Computed values

According to r²SCAN+U shifted to the HSE06 gap, Ac2NbVO6 (R-3) has a computed onset above band gap of 0.51 eV, an onset of direct absorption at 10 per μm of 1.97 eV, a direct absorption at 589 nm of 39 per μm and an efficiency of an ideal solar cell 0.5 μm thick by direct absorption of 13.5 %.
At the DFT (r2SCAN) level, Hf2MnSi2 (P4/mbm, #127) shows an absorption of a small sphere in water (400 to 700 nm) of 14 μm²/μm³ and an absorption of a small sphere in water (700 to 1350 nm) of 4.7 μm²/μm³.
At the DFT (r2SCAN) level, YAu3F12 (R-3c, #167) shows a field gradient Vzz (Y) of -1.55 ×10²¹ V/m² and a field gradient's asymmetry (Y) of 0.00.
At the DFT (r2SCAN) level, SrCu2Al5 (Immm, #71) shows a shear modulus of 62.8 GPa, a Young's modulus of 150 GPa, a Poisson ratio of 0.20, a density of 4.07 g/cm³, a hydrostatic bulk modulus of 82.0 GPa and a universal anisotropy index of 0.06.
At the r²SCAN+rVV10 level, C8H12N2NiO4S2 (P21) shows a computed least direct gap of 3.39 eV.
At the hybrid DFT (HSE06) level, Cu2PS4 (I-42m) shows a computed gap of one spin of 3.28 eV.
According to r²SCAN+U, CuSbTeO6 (P-31c) has a permittivity at 633 nm (ε1) of 4.6 and a permittivity at 633 nm (ε2) of 1.7.
According to r²SCAN+U+rVV10, Cs4Mn3Cl10 (I4/mmm) has a computed least direct gap slope with log volume of -0.19 eV, a log moment slope with log volume of 0.09 and a hydrostatic bulk modulus of 30.2 GPa.
According to DFT (r2SCAN), VB3 (C2/m, #12) has a mean Bader charge (V) of 1.28 e and a mean Bader charge (B) of -0.43 e.
According to DFT (r2SCAN), V3Se2S2 (C2/m, #12) has a log moment slope with log volume of 0.63 and a hydrostatic bulk modulus of 73.8 GPa.
According to r²SCAN+rVV10, CsLiMgS2 (I-4m2, #119) has a computed band gap of 3.74 eV.
At the r²SCAN+rVV10 level, Cs5SiP3 (Pnma, #62) shows a mean Bader charge (Cs) of 0.70 e, a mean Bader charge (Si) of 1.71 e and a mean Bader charge (P) of -1.74 e.